Computed values

r2SCAN+rVV10 run on monoclinic CeK3La2Se6 [C2/m] finished: volume per atom = 32 A^3/atom
DFT (r2SCAN) run on YCuGe2 [P21/m] finished: worst-axis ρ0λ = 73.6 ×10⁻¹⁶ Ω m²
r2SCAN+rVV10 run on tetragonal CaSbTe2 [P4/mmm] finished: colour parameter L* = 81, a* (CIELAB colour) = -2, b* (CIELAB color) = 13, CIELAB chroma = 13
DFT (r2SCAN) run on rhombohedral Cs4O6Os [R-3c] finished: O-site Vzz = 2.54 ×10²¹ V/m², quadrupole asymmetry parameter for oxygen = 0.07, O quadrupolar coupling constant CQ (absolute value) = 1.57 MHz, highest nuclear quadrupole resonance frequency of oxygen = 0.471 MHz
r2SCAN+rVV10 run on orthorhombic AgBaErSe3 [Cmcm] (remark: 4f levels left out) finished: band-gap shift per unit pressure = -31.6 meV/GPa, computed hydrostatic deformation potential of the gap (dE_g/dlnV) = 1.64 eV, computed volume deformation potential of the minimum direct band gap = 0.60 eV, bulk modulus = 52.0 GPa
DFT (r2SCAN) run on cubic InNbNi2 [Fm-3m] (remark: metallic, and in good metals electrons carry most of the heat) finished: B/G = 3.16, longitudinal elastic wave velocity (vl) = 5.28 km/s, transverse speed of sound = 2.49 km/s, average sound speed v_avg = 2.80 km/s, Debye temp. = 343 K, minimum lattice contribution to the thermal conductivity = 0.96 W/mK
DFT (r2SCAN) run on orthorhombic Li2O7P2Pd [Imma] finished: Li-site Vzz = 0.181 ×10²¹ V/m², quadrupole asymmetry parameter for lithium = 0.39, Li quadrupolar coupling constant CQ (absolute value) = 0.175 MHz, highest nuclear quadrupole resonance frequency of lithium = 0.090 MHz, P-site Vzz = 4.82 ×10²¹ V/m², quadrupole asymmetry parameter for phosphorus = 0.66
DFT (r2SCAN) run on monoclinic F10Hf2Sr [C2/c] finished: ⟨V_Bader⟩(Sr) = 17.4 Å³, ⟨V_Bader⟩(Hf) = 9.6 Å³, ⟨V_Bader⟩(F) = 15.2 Å³
r2SCAN+rVV10 run on orthorhombic Fr2S2Zn [Ibam] finished: hull distance = 0.0 meV atom⁻¹, density ρ = 5.82 g/cc, formation energy with SOC = -1.232 eV atom⁻¹
r2SCAN+rVV10 run on triclinic In2(SO4)3·5H2O [P-1] finished: hull distance = 0.0 meV atom⁻¹, cohesive energy (E_coh) = 4.09 eV atom⁻¹, density ρ = 3.00 g/cc
r2SCAN+rVV10 run on orthorhombic zinc(II) chloride finished: mh* along a = 2.0 m_e, c-axis hole effective mass = 2.9 m_e, hole effective mass along the b axis = 3.2 m_e
DFT (r2SCAN) run on monoclinic Au3Pd4Zn2 [C2/m] (remark: metallic, and in good metals electrons carry most of the heat) finished: B/G = 5.03, longitudinal elastic wave velocity (vl) = 3.85 km/s, transverse speed of sound = 1.53 km/s, average sound speed v_avg = 1.73 km/s, Debye temp. = 207 K, minimum lattice contribution to the thermal conductivity = 0.62 W/mK